Simulation summary

[DFT-PBEsol] Ni2SnSb in P-6m2, (11-20) surface, slab thickness = 9.8 Å: calculated band gap = 0.0 eV
[DFT-HSE06] Ca2CdSbBi in Cmc21, (1 0 0) surface, slab thickness = 4.7 Å: calculated band gap = 1.1 eV
[DFT-HSE06] Y3ZnGa3Ge2 in P-62m, (10-10) surface, 12.2 Å film: calculated band gap = 0.0 eV
[DFT-r2SCAN] CrB-type ScSi in Cmcm, (100) surface, 4.0 Å film: calculated band gap = 0.0 eV; vs measured: bulk ScSi (Cmcm): band gap 0 eV (metallic, no gap)
[vdW-DF-cx] BaAl2Ge2 in I4/mmm, (1 0 0) surface, slab thickness = 8.5 Å: calculated band gap = 0.0 eV
[HSE12] NaC in Immm, (0 1 0) surface, slab thickness = 16.2 Å: calculated band gap = 4.8 eV
[revTPSS] TiIrCo4 in F-43m (remark: doubtful): calculated band gap = 0.0 eV
[DFT (LDA)] BaIr2BAs in I4mm, (1 0 0) surface, slab thickness = 9.9 Å: calculated band gap = 0.0 eV